Simulation summary

| formula | space group | case | functional | result |
|---|---|---|---|---|
| Ta2Pd5Ir5 | P2/c, #13 | m/n superlattice, m = 2, n = 2 | r2SCAN | average distance from Ir to its 12 nearest neighbors 2.749 Å; average distance from Pd to its 12 nearest neighbors 2.783 Å |
| ZrSnS2TeSe | Cc, #9 | m/n superlattice, m = 1, n = 1 | rSCAN | computed electronic band gap 0.00 eV |
| CrCoCuIn | P4/nmm, #129 | m/n superlattice, m = 1, n = 1 | PET-OMat-S (machine-learned potential) | formation energy per atom 0.20 eV/atom |
| Cu3Ru3Ir2 | P-3m1 | 2 + 2 superlattice | r2SCAN | density of states within about 0.4 eV of the Fermi energy 0.801 states/eV per atom |